- Nb2AuAl3 (space group R-3m): HSE06 lowest optical phonon frequency at Γ (imaginary shown as negative) 98.71 cm^-1
- tetragonal Ge1 N4 Si1 Sn2 (space group I-42m, tetragonal): PET-OMat-S (machine-learned potential) formation energy per atom 0.1 eV per atom
- orthorhombic Mo1 O12 W3 (space group Pmm2, orthorhombic), +1% biaxial strain parallel to (010): HSE06@PBE calculated E_g 2.0 eV
- monoclinic Cd2 Mg3 O8 Zn3 (space group Cm, monoclinic), external pressure of 12 GPa: LDA harmonic mean of the directional hole effective masses 0.766 m0
- orthorhombic Ge1 Pb2 S1 Sn2 Te4 (space group Imm2, orthorhombic), -1% biaxial strain parallel to (001): SevenNet-l3i5 (machine-learned potential) atomic volume 31 A^3/atom
- trigonal Eu2 O2 Se1 (space group P-3m1, trigonal), uniaxial strain ε = +1.5% along [11-20]: PET-OMat-S (machine-learned potential) atomic volume 19 A^3/atom
- cubic Ba2 Mo1 Nb1 O6 (space group Fm-3m, cubic), external pressure of 10 GPa: vdW-DF2 (remark: not the ground state) magnetic moment per atom 0.0 Bohr magnetons per atom
- trigonal Bi2 Mg1 Zn2 (space group P-3m1, trigonal): r²SCAN near-Fermi-level density of states (DOS, window half-width ≈ 0.2 eV) 0.178 states/eV per atom